gaseous Si(NH2)2, name: diamidosilicon by ωB97M-V//ωB97X-D3(BJ) -> Si 3s contribution to the orbital from which the electron is removed in vertical ionisation 41 %, Si 3p contribution to the orbital from which the electron is removed in vertical ionisation 39 %, N 2p contribution to the orbital from which the electron is removed in vertical ionisation 8 %, H 1s contribution to the orbital from which the electron is removed in vertical ionisation 6 %, root-mean-square (RMS) radius of the orbital from which the electron is removed in vertical ionization 1.5 Å
gaseous SiF(NCO), name: fluoro(isocyanato)silicon by ωB97M-V//ωB97X-D3(BJ) -> Si 3s contribution to the orbital from which the electron is removed in vertical ionisation 42 %, Si 3p contribution to the orbital from which the electron is removed in vertical ionisation 20 %, N 2p contribution to the orbital from which the electron is removed in vertical ionisation 16 %, O 2p contribution to the orbital from which the electron is removed in vertical ionisation 8 %, F 2p contribution to the orbital from which the electron is removed in vertical ionisation 8 %, root-mean-square (RMS) radius of the orbital from which the electron is removed in vertical ionization 1.8 Å